Computed values

| Crystal | Symmetry | Method | Remark | ΔE_mix vs. Cm Mg2Cd4Se5Te and Cm Mg2Cd4S5Te [meV per atom] |
|---|---|---|---|---|
| Cd4Mg2Se2S3Te | Cm, monoclinic | HSEsol | doubtful: it includes the strain energy of another functional's geometry | -1.530 |